DFT results

Within r2SCAN on r2SCAN+rVV10 geometries, a Pbcn Hf0.5Zr0.5O2 (100) slab in vacuum (6 cation layers) (2 H2O adsorbed on each side of the slab per 30 Å² cell, Hf and Zr on alternating planes, indexed to a 4.9 × 5.7 × 5.2 Å bulk cell) (remark: not checked against measurements; sensitive to the arrangement of H) is found to have a magnitude of the vacuum potential step across the slab of 0.00 eV. a 2-atom Rh cluster on TiN(111), with a full layer of NH in the places of the next N (lowest heaped or upright form) was studied in r2SCAN+rVV10 (remark: an idealized termination), where its shortest intracluster Rh–Rh distance equals 2.34 Å, its nearest-neighbour distance to surface N equals 2.03 Å, its cluster charge by Bader (QTAIM) partitioning equals 0.01 e, its m_s of the cluster (Hirshfeld, net) equals 1.6 Bohr magnetons and its cluster–support adhesion energy, E_adh (gas-phase cluster fixed in the adsorbed geometry as reference, positive for binding) equals 2.10 eV. Trimethylaluminium adsorbed on a full inhibitor layer of (dimethylamino)trimethylsilane (bound by SiMe3(NMe2) + H* → SiC3H9* + C2H7N; 2.8 per nm²) on a-SiO2 slab with 4.1 surface OH per nm² (simulation cell cross-section 1.45 nm²) was studied in r2SCAN+rVV10 (remark: one patch of a glass that a learned potential made; the slab has a lower form), where its minimum Al(molecule)–C(inhibitor) distance equals 2.66 Å, its height of the precursor Al atom above the topmost heavy atom of the undisturbed layer equals 0.2 Å and its net charge of the adsorbed molecule by Bader charge analysis equals 0.01 e. Within r²SCAN, F-43m 3C-SiC with 0.926% Bi occupancy of the Si site (4.5×10²⁰ cm⁻³) (neutral dopants arranged periodically, fixed undoped r2SCAN cell, without spin-orbit interaction) (remark: the same calculation in HSE06 missed its lab check) is found to have a calculated energy gap change of the dopant-free host with an equal number of excess electrons in a homogeneous neutralizing background of -0.004 eV, an optical effective mass of the undoped host with the same number of electrons added in a jellium background of 0.326 m_0 and an intraband plasma frequency of the pure host at equal electron doping with a homogeneous neutralizing background of 1.38 eV. Within ωB97M-V/SMD//B3LYP-D4, the aqueous cleavage of the Si-O bond of SiF3-OSi(OH)3 (a cluster model of SiO2) by NH3 (3 further explicit waters, etchant at 1 mol/L, associative path) (remark: this method missed its lab check) is found to have a relative Gibbs energy of the pre-reactive complex (25 °C, separated reactants as zero) of 14.6 kJ mol⁻¹, a Gibbs energy of activation Δ‡G for TS1 measured from the isolated reactants (formation of the Si-N bond, 25 °C) of 24.5 kJ mol⁻¹, a Gibbs energy change from the separated reactants to the first intermediate (adduct) at 25 °C of -15.4 kJ mol⁻¹, a Gibbs free energy of TS2 (Si–O bond formation) relative to the separated reactants at 25 °C of 9.3 kJ mol⁻¹, a ΔG of the second intermediate vs. separated reactants (adduct, 25 °C) of -15.1 kJ mol⁻¹ and an Int3 adduct free energy vs. free reactants (25 °C) of 15.3 kJ mol⁻¹. Within PBE0-D3(BJ)//ωB97X-D3(BJ), the gas-phase dissociative electron attachment e⁻ + ZnMeI → ZnMe + I⁻ (remark: not checked against measurements) is found to have a thermodynamic threshold (T = 0 K) of 0.49 eV. Within binary-encounter-Bethe (BEB) theory on Hartree-Fock orbitals with an ωB97M-V threshold, gaseous IrOI2 (name: diiodooxoiridium) (remark: not checked against measurements; Hartree-Fock's electronic state may differ from DFT's) is found to have a peak electron-impact total ionization cross section (TICS) of 15.2 Å² and an electron kinetic energy at the ionisation cross-section peak (E_peak) of 66 eV. A Si atom (bonded to 5 O at 1.66 to 1.82 Å; bonded to the added O; 3.4 Å into the amorphous SiO2 from the interface) at interstitial O (charge -2; 4.1 Å into the amorphous SiO2 from the interface) in a stack of orthorhombic HfO2(100)/amorphous SiO2 stack was studied in HSE06 (remark: one small model of the interface; atoms move off their sites), where its ground-state Si partial charge from intrinsic atomic orbitals equals 1.77 e. Within r2SCAN+rVV10, the removal of one surface atom as SiF(g) on Cl-terminated Si(111) (one Cl per top Si atom) with 7.8 Cl per nm² replaced by F (1.15 nm^2 surface supercell) (remark: not checked against measurements; an upper bound) is found to have a removal energy of the most easily removed site found, with surface species providing any ligands of 6.09 eV. the surface reaction CNH2_ads → NH2_ads + C_ads at the Al-terminated (100) surface of RuAl was studied in harmonic transition-state theory on optB88-vdW//rev-vdW-DF2 (remark: the same calculation in rev-vdW-DF2 missed its lab check on barriers), where its decadic logarithm of the forward rate coefficient in s⁻¹ at 200 °C equals 7.8, its decadic logarithm of the forward rate coefficient in s⁻¹ at 300 °C equals 8.8, its decadic logarithm of the forward rate coefficient in s⁻¹ at 400 °C equals 9.6 and its log10 of the reverse rate constant in s⁻¹ at 300 °C, per site at unit coverages equals 0.5. Within B2GP-PLYP-D3(BJ)//ωB97X-D3(BJ), the gas-phase ion-pair formation e⁻ + WCp2H2 → WCpH2⁺ + Cp⁻ + e⁻ (remark: not checked against measurements) is found to have a thermodynamic threshold (T = 0 K) of 10.77 eV. The 108 O atoms in a-In-Ga-O (cation ratio In:Ga = 1:5) (quenched structure 1, no defects) was studied in HSE06 on r2SCAN geometries (remark: such values missed their lab check; a learned potential made the glass), where its average absolute nuclear quadrupole coupling constant C_Q of ¹⁷O across all sites equals 4.96 MHz, its mean oxygen-17 quadrupolar coupling magnitude C_Q for the 91 atoms with 3 metal nearest neighbours equals 5.36 MHz and its mean oxygen-17 quadrupolar coupling magnitude C_Q for the 16 atoms with 4 metal nearest neighbours equals 2.60 MHz. the WCl5···cyclo[CH2SiH2CH2SiH2] reactant complex leading to W(CH2SiH2CH2SiH2Cl)Cl4 in the gas phase (doublet; second reactant: a molecular model of a carbosilane ring of two Si; surface modeled: a low-k organosilicate) was studied in ωB97X-D3(BJ), where its Si–Cl distance (bond formed in the reaction) equals 3.42 Å and its Mayer bond order of the Si–Cl bond formed in the reaction equals 0.02. Within optB88-vdW//rev-vdW-DF2, the reaction CH3C* + O* → CH2C* + OH* on Ir(111) (remark: the same calculation in rev-vdW-DF2 missed its lab check) is found to have an activation energy E_a (reference: reactants adsorbed separately) of 1.73 eV. Within ωB97M-V//ωB97X-D3(BJ), the gas-phase dissociation BuPO3H2⁺ (rearranged) → nBu⁺ (rearranged) + PO(OH)2 (parent molecule: butylphosphonic acid) (remark: not checked against measurements) is found to have a ΔE of dissociation at 0 K of 2.36 eV. Within RPBE//r2SCAN+rVV10, a neutral Zn atom on Ga's site in clean GaAs(001)-c(4×4)β (1.28 nm² cell) (remark: r2SCAN+rVV10 missed its lab check; may include the trapping of the dopant's carrier) is found to have a segregation energy from the ninth atomic layer to the third atomic layer (negative if favourable) of -0.01 eV, a segregation energy from the ninth atomic layer to the fifth atomic layer (negative if favourable) of 0.12 eV and a segregation energy from the ninth atomic layer to the seventh atomic layer (negative if favourable) of 0.01 eV.